Calculated properties

Formula & Case & Theory & Remark & Isotropic As-75 hyperfine coupling of the atom with the most spin (charge state +1) [MHz] \\
\hline
As on Ga's site near the interface of Al2O3 on As-terminated In0.5Ga0.5As(001) & 8.4 Å into the In0.5Ga0.5As from interface 2, the lower As-terminated (001) face of In0.5Ga0.5As against Al2O3, at a site bonded to 4 As & DFT-HSE06 & one site in one model; this method missed its lab check & 231.6 \\